| formula | space group | case | theory | result | experiment |
|---|---|---|---|---|---|
| 4H-SnS2 | P63mc | -3.6% uniaxial strain along [11-20] | HSE06+D3(BJ) | calculated lowest direct bandgap 2.407 eV | unstrained SnS2 (CdI2 type (C6), P-3m1): smallest direct gap = 2.88 eV (direct transition, optical absorption) |
| Ni3In2Ge | P6/mmm | on the lattice of Ni3In2Sn | PBEsol | magnetic moment per atom 0.00 Bohr magnetons per atom | - |